Computed values

According to PET-MAD-S 1.6 (machine-learned potential), ordered In0.5Al1.5AsBi (#156) (remark: without LO-TO splitting) has a highest optical phonon frequency at Γ of 355 cm-1.

According to SOGGA, AgZn5 (F-43m) has an electronic DOS in a window of about ±0.2 eV centered on the Fermi energy of 0.282 states/eV per atom.

According to PBEsol+DMFT, double perovskite BaNdMn2O6 has a largest long-lived d-shell local moment in the paramagnetic state of 3.375 μ_B and a largest instantaneous d-shell magnetic moment of 3.556 μ_B.

At the r²SCAN level, Ti2Ru4Ni2Al3Si (#107) ((001) in-plane biaxial strain of -1%) shows a lattice constant a of 4.227 Å, a c of 17.39 Å, a theoretical density of 7.763 g cm⁻³, an avg. NN distance rNN of 2.527 Å, a shortest bond length from Al to its first coordination sphere of 2.516 Å and a d_max from Al to its first coordination shell of 3.021 Å.

According to SevenNet-0 (machine-learned potential), calcium indium aluminum selenide (CaInAlSe4) (#82) (remark: doubtful: it relaxed to a cell whose proportions differ from the given one's by over 8%) has an arithmetic mean of the Voigt and Reuss shear moduli of 6.79 GPa, a VRH Young's modulus of 18.38 GPa, an elastic constant C11 of 37.43 GPa, an elastic constant C12 of 14.77 GPa, an elastic constant C13 of 19.25 GPa and an elastic constant C33 of 19.66 GPa.

In the lab, unstrained PbO2 (β, P42/mnm) shows an optical gap of 1.7 eV. At the PBEsol level, pyrite-type PbO2 (Pa-3) (+1.5% uniaxial strain along [001]) shows a theoretical band gap of 0.00 eV.

At the PET-OMAD-S (machine-learned potential) level, GaB4AsSb4 (#8) ((001) in-plane biaxial strain of -1.2%) shows an average volume per atom of 18.3 Å^3/atom.

According to OFR2, Co5Ni3Pt2 (Amm2) has a magnetic moment per atom of 1.15 μB per atom.

According to HSE06, Ag2GeSiTe4 (Fmm2) (-2% uniaxial strain along [001]) has a lattice constant a of 8.321 Å, a cell parameter along the b axis of 9.877 Å, a c of 11.94 Å, a theoretical density of 5.599 g cm⁻³, an avg. NN distance rNN of 2.630 Å and a shortest bond length from Te to its first coordination sphere of 2.491 Å.

According to PBEsol, Rb2MgCdF6 (Fm-3m) (+2% biaxial strain in the (001) plane) has an average volume per atom of 15.5 Å^3/atom.

According to PET-OMat-S (machine-learned potential), TaHg3 (P-6m2) (remark: without LO-TO splitting) has a highest optical phonon frequency at Γ of 140 cm-1.

According to HSEsol, the Al-Ta-Ni compound AlTaNi2 (#123) has an electronic DOS in a window of about ±0.2 eV centered on the Fermi energy of 0.470 states/eV per atom.

According to PBEsol, ordered ZrRhGa0.5Al0.5 (#187) has a B0 of 161 GPa.

According to r²SCAN, CsSnSb (P63mc) has a θD from elastic constants of 156.2 K.

According to OFR2, ordered In0.5Al1.5NAs (#8) (under 3 GPa) has an average volume per atom of 16.5 Å^3/atom.

At the r²SCAN+D4 level, CuAl2S3I (#8) shows an average volume per atom of 22.0 Å^3/atom.